Within r2SCAN meta-GGA, rhombohedral Na₃Ce₃TiS₈ (R3̄m) is found to have an electrons per atom (filled shells, Ce 4f) of 1.2 and a band centre from the Fermi level (filled shells, Ce 4f) of -0.38 eV. Within r2SCAN + SOC, trigonal NiPt₃Ag₂ (P3̄m1) is found to have a magnetic anisotropy constant of 1.50 MJ/m³ and a magnetic anisotropy energy of 0.86 meV per magnetic atom. tetragonal NdOs₄B₄ (P4₂/n) was studied in r2SCAN meta-GGA, where its field gradient Vzz (Os) equals 18.2 ×10²¹ V/m², its field gradient's asymmetry (Os) equals 0.64, its quadrupole coupling size (Os) equals 378 MHz, its highest NQR line (Os) equals 202 MHz and its field gradient's asymmetry (B) equals 0.45. Within r2SCAN meta-GGA, orthorhombic YThOsGa (Amm2) is found to have a field gradient Vzz (Th) of -20.2 ×10²¹ V/m², a field gradient's asymmetry (Th) of 0.89, a quadrupole coupling size (Th) of 1521 MHz and a highest NQR line (Th) of 409 MHz. Within r2SCAN meta-GGA, the 193Ir Mössbauer spectrum of Ir2HfSi (Cmcm) is found to have a quadrupole splitting (Ir) of 2.73 mm/s, a field gradient Vzz (Ir) of 16.1 ×10²¹ V/m² and a field gradient's asymmetry (Ir) of 0.81. Within r2SCAN + SOC, MgAlCrS4 (Imma) is found to have an orbital moments (spins along b, Cr) of -0.016 μB and an orbital moments (spins along c, Cr) of -0.019 μB. tetragonal Hf₄PdAu (P4/mmm) was studied in r2SCAN meta-GGA, where its field gradient Vzz (Au) equals -22.2 ×10²¹ V/m² and its field gradient's asymmetry (Au) equals 0.00. Within r2SCAN+rVV10, rhombohedral Ba₈Rh₃Pt (R3̄m) is found to have a field gradient Vzz (Pt) of -9.89 ×10²¹ V/m² and a field gradient's asymmetry (Pt) of 0.00.